First-principles data

Calculations on the band of the C-F stretch of CF bonded to C and two F (one mode per cell) at the reacting site after the step OH* + CF3COOH → O2CCF3* + H2O on hydroxylated m-HfO2(-111) surface (OH coverage: 2.3 nm⁻² terminal, 2.3 nm⁻² bridging) (cell area 1.3 nm²) with r2SCAN+rVV10 (remark: such values missed their lab check in r2SCAN+rVV10; the product may have lower forms) yield a harmonic vibrational frequency of 1199 cm⁻¹ and a harmonic vibrational frequency upon H-to-D isotopic substitution of 1199 cm⁻¹.

With HSE06 on r2SCAN geometries, we obtain for an O atom (bonded to 2 Ga and 1 Zn; 2.82 Å from the defect) at an O vacancy holding one H (charge +1; as H on metal; the missing O was bonded to 3 Ga; nearest metals Ga at 1.8 Å, Ga at 1.9 Å, Ga at 2.5 Å, Zn at 3.4 Å and Zn at 3.6 Å) in amorphous GaZnO_x (Ga/Zn = 1/2) (remark: such values missed their lab check; a learned potential made the glass; includes a lasting rearrangement of the glass) a nuclear quadrupole coupling constant C_Q of ¹⁷O of 6.39 MHz.

Calculations on solid W(C8H10O2)(CO)3 (C8H10O2 has SMILES COc1cccc(OC)c1) (molecular crystal, space group Pnma, 8 formula units per primitive cell, hypothetical structure by analogy with the chromium compound) with PBE0-D4//rev-vdW-DF2 (remark: the same calculation in rev-vdW-DF2 missed its lab check on differences between like compounds) yield a ΔE_sub (static, no vibrations) of 123.9 kJ/mol, an enthalpy of sublimation at 298 K, estimated as the static sublimation energy minus 2RT of 118.9 kJ/mol and a change in D4 dispersion energy on sublimation (static, gas minus crystal) of 104.4 kJ/mol.

Calculations on gaseous Al(Me-amd) (name: (N,N'-dimethylacetamidinato)aluminium) with binary-encounter-Bethe (BEB) theory on G0W0 levels//ωB97X-D3(BJ) (remark: not checked against measurements) yield a Maxwellian electron-impact ionization rate coefficient at Te = 2 eV of 1.7e-15 m³/s, a Maxwellian electron-impact ionization rate coefficient at Te = 3 eV of 8.5e-15 m³/s, a Maxwellian electron-impact ionization rate coefficient at Te = 5 eV of 3.8e-14 m³/s and a Maxwellian electron-impact ionization rate coefficient at Te = 10 eV of 1.6e-13 m³/s.

With PBEsol + Landauer transport, we obtain for the Σ3 (111) symmetric tilt grain boundary about the [1-10] axis in CsCl-type NiAl, with Mo substituting for Ni (segregant areal density 7.04 nm^-2) (remark: the same calculation in r2SCAN missed its lab check on pure metals' clean boundaries; may not be converged) a RA_doped − RA_clean of -0.031 fΩ m², a specific resistance (resistance × area) of 0.648 fΩ m², a mean probability of electron backscattering at the interface of 41.2 % and a ballistic Landauer conductance per unit area of 0.6364 ×10¹⁵ S/m².

Calculations on GaN (wurtzite), Li content 4.17% and Si content 8.33% of cation sites (stress-free, single Ga42Si4Li2N48 special quasirandom structure, collective polarization reversal through the hexagonal-BN-like intermediate) with PBEsol (remark: not checked against measurements) yield a polarization reversal barrier of 440.0 meV per formula unit, an energy offset of the reversed-polarization state from the starting state, without dopant migration of -2.1 meV per formula unit and a spontaneous polarisation along c, taken as half the switched charge of 135.1 μC cm⁻².

With r2SCAN+rVV10//rev-vdW-DF2, we obtain for the CH3CH2I* → C2H5* + I* step on the (0001) facet of Ru precovered with 1.3 DMPD per nm² (1.59 nm² cell, dmpd: 2,4-dimethylpentadienyl) (remark: the same calculation in rev-vdW-DF2 missed its lab check on clean surfaces' barriers; further bonds break past the saddle) an activation barrier relative to the adsorbed reactant of 0.22 eV and an ETS − E(separately adsorbed products) of 1.96 eV.

Calculations on F(O)–Al(Si) in HfSiO4 in I4_1/amd (charge -1, spin 1/2, about Cs symmetry, nucleus: Al with 3 O at 1.70 Å and 1 F at 1.74 Å, part of the defect, 3.84 Å from the atom with the most spin) with HSE06 (remark: this charge is never the stable one; the isotropic part lacks core polarization) yield an a_iso(²⁷Al) of 0.01 MHz and an axial part b of the aluminum-27 hyperfine interaction (A∥ = A_iso + 2b) of 0.25 MHz.